Compound; Symmetry; Functional; Result; measured
monoclinic HfSnS4 (hafnium tin sulfide); No. 10; r²SCAN+rVV10 shifted to the HSE06 gap; "refractive index at 589 nm (at 4° from c) 2.67; refractive index at 589 nm (along b) 3.31; refractive index at 589 nm (nearly perpendicular to the bc plane) 3.67"; -
Mg2VN3; Cmc21; r²SCAN shifted to the HSE06 gap; "refractive index at 589 nm (along a) 2.60; refractive index at 589 nm (along b) 2.47; refractive index at 589 nm (along c) 2.49"; -
monoclinic C10H12N2O5S; No. 4; r²SCAN+rVV10 shifted to the HSE06 gap; "refractive index at 589 nm (at 42° from a) 1.65; refractive index at 589 nm (along b) 1.72; refractive index at 589 nm (at 39° from c) 1.79"; -
Zn2SiO4 phase II; -; r²SCAN shifted to the HSE06 gap; "refractive index at 589 nm (across c) 1.76; refractive index at 589 nm (along c) 1.74"; Zn2SiO4 (willemite, R-3): refractive index = 1.7 (in the basal plane), refractive index = 1.72 (single crystal, at 589 nm, along c)
Cs2RbPb2Cl7; I4/mmm; r²SCAN shifted to the HSE06 gap + SOC; "refractive index at 589 nm (across c) 2.13; refractive index at 589 nm (along c) 1.96"; -
K2Ti4O9; C2/m; r²SCAN shifted to the HSE06 gap; "refractive index at 589 nm (along b) 2.03; refractive index at 589 nm (at 34° from a) 2.03; refractive index at 589 nm (at 17° from c) 2.12"; -
monoclinic Sr2CrO5 (strontium chromium oxide); No. 12; r²SCAN shifted to the HSE06 gap; "refractive index at 589 nm (nearly perpendicular to the bc plane) 2.19; refractive index at 589 nm (along b) 2.22; refractive index at 589 nm (at 7° from c) 2.29"; -
C12H11N3; P21; r²SCAN+rVV10 shifted to the HSE06 gap; "refractive index at 589 nm (nearly perpendicular to the ab plane) 1.92; refractive index at 589 nm (at 4° from a) 2.09; refractive index at 589 nm (along b) 2.22"; -
monoclinic C16H18N2O3; No. 4; r²SCAN+rVV10 shifted to the HSE06 gap; "refractive index at 589 nm (at 40° from a) 1.65; refractive index at 589 nm (along b) 1.76; refractive index at 589 nm (at 44° from c) 1.97"; -
triclinic C13H12ClNO; No. 2; r²SCAN+rVV10 shifted to the HSE06 gap; "refractive index at 589 nm (nearly perpendicular to the ac plane) 1.66; refractive index at 589 nm (at 13° from a) 1.81; refractive index at 589 nm (at 13° from c) 2.01"; -
triclinic C13H17N3OS; No. 2; r²SCAN+rVV10 shifted to the HSE06 gap; "refractive index at 589 nm (at 21° from c) 1.59; refractive index at 589 nm (at 27° from a) 1.84; refractive index at 589 nm (nearly perpendicular to the ac plane) 1.99"; -
NaLiCeSe3; P21/m; r²SCAN+rVV10 shifted to the HSE06 gap; "refractive index at 589 nm (at 18° from a) 3.19; refractive index at 589 nm (along b) 3.37; refractive index at 589 nm (at 19° from c) 3.93"; -
orthorhombic Y3GaS6 (yttrium gallium sulfide); No. 36; r²SCAN shifted to the HSE06 gap; "refractive index at 589 nm (along a) 2.54; refractive index at 589 nm (along b) 2.50; refractive index at 589 nm (along c) 2.56"; -
Mn2AtCl3; P-3m1; r²SCAN+U+rVV10 shifted to the HSE06 gap; "refractive index at 589 nm (across c) 2.01; refractive index at 589 nm (along c) 2.00"; -
PdPaF6; P-1; r²SCAN+rVV10 shifted to the HSE06 gap; "refractive index at 589 nm (at 14° from a) 1.87; refractive index at 589 nm (at 34° from b) 2.07; refractive index at 589 nm (nearly perpendicular to the ab plane) 2.27"; -
triclinic C14H13Cl2NO4; No. 2; r²SCAN+rVV10 shifted to the HSE06 gap; "refractive index at 589 nm (at 38° from c) 1.58; refractive index at 589 nm (at 42° from a) 1.79; refractive index at 589 nm (at 28° from b) 1.85"; -
tetragonal LiEuCu2F8 (lithium europium copper fluoride); No. 97; r²SCAN shifted to the HSE06 gap; "refractive index at 589 nm (across c) 1.55; refractive index at 589 nm (along c) 1.59"; -
Rb2Y2PaSe6; C2/m; r²SCAN+rVV10 shifted to the HSE06 gap; "refractive index at 589 nm (perpendicular to the ab plane) 2.14; refractive index at 589 nm (along b) 2.44; refractive index at 589 nm (along a) 2.44"; -
Gd6CoCl10; P-1; r²SCAN+rVV10 shifted to the HSE06 gap; "refractive index at 589 nm (at 26° from a) 1.98; refractive index at 589 nm (at 45° from b) 2.25; refractive index at 589 nm (at 51° from b) 2.40"; -
Ba3HfV2O9; C2; r²SCAN+U shifted to the HSE06 gap; "refractive index at 589 nm (along b) 2.29; refractive index at 589 nm (at 45° from c) 2.32; refractive index at 589 nm (at 44° from a) 2.38"; -
tetragonal Rb3Ca2F7 (rubidium calcium fluoride); No. 139; r²SCAN shifted to the HSE06 gap; "refractive index at 589 nm (across c) 1.43; refractive index at 589 nm (along c) 1.44"; -
AgBi2Se3F; P21/m; r²SCAN shifted to the HSE06 gap; "refractive index at 589 nm (along b) 4.30; refractive index at 589 nm (at 47° from a) 4.32; refractive index at 589 nm (at 32° from c) 5.65"; -
ilmenite AgSbO3; -; r²SCAN shifted to the HSE06 gap; "refractive index at 589 nm (across c) 2.07; refractive index at 589 nm (along c) 2.10"; -
monoclinic Ag3MoCl7 (silver molybdenum chloride); No. 8; r²SCAN+U+rVV10 shifted to the HSE06 gap; "refractive index at 589 nm (perpendicular to the bc plane) 1.22; refractive index at 589 nm (along b) 1.74; refractive index at 589 nm (along c) 1.97"; -